DFT results

1. La$_2$ZnSiO$_6$ (space group #123): DFT (PBEsol) electron band mass 0.56 m₀
2. WSSe (space group #164): PBE+D3(BJ) electron band mass 0.50 m₀
3. LiBiO$_3$ (space group #167), -3% biaxial strain in the (0001) plane, other dimensions held: DFT (PBEsol) electron band mass 0.56 m₀
4. tetragonal ZrO$_2$, +4.5% shear strain between [001] and [100]: DFT (PBE) electron band mass 0.83 m₀